Simulation summary

1. the gas-phase reaction Co(CO)2(NO)(thf) → Co(CO)2(NO) + THF, thf: tetrahydrofuran: a collision-limit estimate on r²SCAN-D4//PBE0-D3(BJ) (remark: not checked against measurements; the program warned about an electronic state) common logarithm of an upper bound on the high-pressure-limit rate constant in s⁻¹ at 200 °C 9.3, common logarithm of an upper bound on the high-pressure-limit rate constant in s⁻¹ at 300 °C 11.0, common logarithm of an upper bound on the high-pressure-limit rate constant in s⁻¹ at 400 °C 12.1